Calculated properties

| compound | space group | system | theory | remark | net spin moment of the cell [μB] | largest spin moment on one atom [μB] |
|---|---|---|---|---|---|---|
| monoclinic HfZr2TiS8 | Cm, #8 | neutral missing sulfur atom (site 6 of 8), cell size N_atoms = 24 | HLE16 | doubtful: the moment doesn't fit the electron count, so bands are partly filled on this k-mesh | 1.767 | 0.514 |
| trigonal Rb2NaRhBr6 | P-3m1, #164 | neutral fluorine interstitial defect, cell size N_atoms = 30 | r2SCAN+rVV10 | - | 1 | 0.287 |
| orthorhombic CuGeO3 | - | lithium at the germanium position, 1 in every 6 substituted | r2SCAN | not the ground state | 5 | 0.755 |
| K2NaInSb2 | Cmce | neutral Sb vacancy (4-fold site), 24-atom cell | PBEsol | doubtful | 0.313 | 0.025 |